DFT results

Q: What does transition-state theory on rev-vdW-DF2//r²SCAN+rVV10 give for RuO4 adsorbed on clean Cu(100) surface (1.01 nm² cell) (remark: this method missed its lab check on desorption)?
A: The Arrhenius activation energy of molecular desorption (250 °C) is 2.57 eV, the log10 of the rate constant of molecular desorption in s⁻¹ (150 °C) is -14.5, the log10 of the rate constant of molecular desorption in s⁻¹ (250 °C) is -8.7, the log10 of the rate constant of molecular desorption in s⁻¹ (350 °C) is -4.7 and the log10 of the rate constant of molecular desorption in s⁻¹ (450 °C) is -1.9.

Task: estimate the transition-state theory on optB88-vdW//r²SCAN+rVV10 result for bis(hexafluoroacetylacetonato)copper adsorbed on SiOCH model surface of methylated a-SiO2 (2.8 Si-CH3/nm², 1.4 OH/nm²) (2.90 nm² cell) (remark: not checked against measurements; one patch of a glass that a learned potential made; the slab may have a lower form).
Answer: Arrhenius activation energy of molecular desorption (250 °C) 1.40 eV, log10 of the rate constant of molecular desorption in s⁻¹ (150 °C) 2.2, log10 of the rate constant of molecular desorption in s⁻¹ (250 °C) 5.4, log10 of the rate constant of molecular desorption in s⁻¹ (350 °C) 7.5 and log10 of the rate constant of molecular desorption in s⁻¹ (450 °C) 9.1

Task: estimate the transition-state theory on HSE06-D3(BJ)//r²SCAN+rVV10 result for H2O adsorbed on a full inhibitor layer of benzotriazole (bound by benzotriazole + OH* → C6H4N3* + H2O; 4.2 per nm²) on amorphous HfO2 film surface with an areal OH density of 6.7/nm² (1.19 nm² cell) (remark: r2SCAN+rVV10 missed its lab check on layers' densities and losses; one patch of a glass that a learned potential made).
Answer: Arrhenius activation energy of molecular desorption (250 °C) 0.87 eV, log10 of the rate constant of molecular desorption in s⁻¹ (150 °C) 6.2, log10 of the rate constant of molecular desorption in s⁻¹ (250 °C) 8.2, log10 of the rate constant of molecular desorption in s⁻¹ (350 °C) 9.5 and log10 of the rate constant of molecular desorption in s⁻¹ (450 °C) 10.5

Q: What does transition-state theory on optB88-vdW//r²SCAN+rVV10 give for Mo(CO)6 adsorbed on a full inhibitor layer of butanal (bound by butanal → C4H7O* + ½ H2; 5.6 per nm²), less one molecule per cell, on clean TiN(100) (1.78 nm² cell) (remark: not checked against measurements; with estimated vibrations)?
A: The Arrhenius activation energy of molecular desorption (250 °C) is 0.55 eV, the log10 of the rate constant of molecular desorption in s⁻¹ (150 °C) is 9.8, the log10 of the rate constant of molecular desorption in s⁻¹ (250 °C) is 11.1 and the log10 of the rate constant of molecular desorption in s⁻¹ (350 °C) is 11.9.